Simulation summary

Formula  Symmetry  System  experiment  Functional  Remark  Result
wurtzite aluminium nitride  P6_3mc  vanadium dopant on an Al site  -  HSE  less sure for a partly filled d or f shell; the host's gap may be too narrow; this method missed its lab check  transition level above valence band (+2/+1) 1.32 eV; transition level below conduction band (+2/+1) 4.27 eV; transition level above valence band (+1/0) 2.32 eV; transition level below conduction band (+1/0) 3.28 eV; transition level above valence band (0/-1) 4.65 eV; transition level below conduction band (0/-1) 0.95 eV
3C-gallium(III) phosphide  -  interstitial C  -  r²SCAN with HSE06 band edges  a lower state may be missing; a charge may not be stable  transition level above valence band (-1/-2) 2.21 eV; transition level below conduction band (-1/-2) 0.05 eV
monoclinic gallia  -  Pt dopant on a Ga site, ground-state structure at each charge state q  -  r²SCAN  not checked against measurements  transition level above valence band (+1/0) 2.73 eV; pressure coefficient of the transition level's height above the valence band (+1/0) 21 meV/GPa; pressure coefficient of the transition level's depth below the conduction band (+1/0) 24 meV/GPa
α-Si3N4  P31c  interstitial Pt  -  DD-RSH-CAM  a lower state may be missing; spin-orbit coupling matters here, and is left out; less sure for a partly filled d or f shell; this method missed its lab check  transition level above valence band (+2/+1) 1.54 eV; transition level below conduction band (+2/+1) 5.71 eV; transition level above valence band (+1/0) 2.93 eV; transition level below conduction band (+1/0) 4.32 eV; transition level above valence band (0/-2) 5.31 eV; transition level below conduction band (0/-2) 1.94 eV
hafnium dioxide  Pca2_1  interstitial Ta  -  HSE  a lower state may be missing; spin-orbit coupling matters here, and is left out; less sure for a partly filled d or f shell; a charge may not be stable; the host's gap may be too narrow; this method missed its lab check  transition level above valence band (+3/+2) 3.50 eV; transition level below conduction band (+3/+2) 2.57 eV; transition level above valence band (+2/+1) 3.61 eV; transition level below conduction band (+2/+1) 2.47 eV
scandium adatom on free-standing monolayer hexagonal BN  -  -  -  HSE  such values missed their lab check  transition level above valence band (+2/+1) -0.74 eV; transition level relative to the vacuum level (+2/+1) -7.31 eV; transition level above valence band (+1/0) 2.59 eV; transition level relative to the vacuum level (+1/0) -3.98 eV
3C-carborundum  -  Be dopant on a Si site, ground-state structure at each charge state q  SiC (6H, P63mc): defect level above the valence band = 0.6 eV (for Be, acceptor, second level, thermal ionisation)  HSE  not checked against measurements  transition level above valence band (-1/-2) 1.23 eV; pressure coefficient of the transition level's height above the valence band (-1/-2) -3 meV/GPa; pressure coefficient of the transition level's depth below the conduction band (-1/-2) 0 meV/GPa
low quartz (silicon dioxide)  -  Mg dopant on a Si site, net spin moment: 1 μB for charge +1, 0 μB for charge 0  -  r²SCAN  it has rearranged away from the named sites; the same atoms are lower as another defect; the spin is unsure; this method missed its lab check  transition level above valence band (+1/0) 0.49 eV; transition level below conduction band (+1/0) 6.11 eV
cubic diamond (carbon)  -  substitutional Ge atom adjacent to a vacancy, ground-state structure at each charge state q  -  HSE  -  transition level above valence band (0/-1) 1.94 eV; pressure coefficient of the transition level's height above the valence band (0/-1) 1 meV/GPa; pressure coefficient of the transition level's depth below the conduction band (0/-1) 4 meV/GPa
O-site N dopant in amorphous InGaZnO (In/Ga/Zn = 1/1/2)  -  substitution at O sites coordinated to 2 Ga and 1 Zn, mean of 4 sites  -  HSE  a learned potential made the glass; not checked against measurements, and a related check on crystals missed  transition level above valence band (+1/-1) 1.57 eV
(C_Se–V_Se) pair, both in one Se plane, in free-standing trigonal-prismatic (2H) monolayer WSe2  -  -  -  rev-vdW-DF2  such values missed their lab check  transition level above valence band (0/-1) 0.96 eV; transition level below conduction band (0/-1) 0.64 eV; transition level relative to the vacuum level (0/-1) -4.36 eV; transition level above valence band (-1/-2) 1.84 eV; transition level below conduction band (-1/-2) -0.24 eV; transition level relative to the vacuum level (-1/-2) -3.47 eV
rhombohedral yttrium oxide fluoride  -  N dopant on a F site  -  HSE  the carriers may be the host's own; a charge may not be stable; the host's gap may be too narrow  transition level above valence band (+4/+3) 1.28 eV; transition level below conduction band (+4/+3) 5.35 eV